DFT results

Formula & Symmetry & System & Method & Remark & Result \\
\hline
(110) Ga2PBi surface & I-42d, #122 & 10.4 Å film & r²SCAN & - & average nearest-neighbour interatomic distance 2.445 angstrom; film thickness measured between the outermost atomic centers 9.013 angstrom; shortest interatomic contact 2.312 angstrom \\
(010) Ca5Ag surface & C2/m, #12 & 7.7 Å film & r²SCAN & - & average DOS within approximately ±0.2 eV of the Fermi level 0.994 states/eV per atom \\
YGa6 & P4/nbm, #125 & neutral interstitial Ga (Ga_i), 28-atom cell & r²SCAN+rVV10+SOC & - & average DOS within approximately ±0.4 eV of the Fermi level 0.223 states/eV per atom \\
In6AlSb7 & Imm2, #44 & neutral In vacancy defect (Vac_In) (site 2 of 3), 28-atom cell & HSE & doubtful: a missing or small moment may come from starting with too little spin, or none & total spin moment ms of the cell 0.000 μ_B; largest local magnetic moment (spin contribution) 0.000 μ_B \\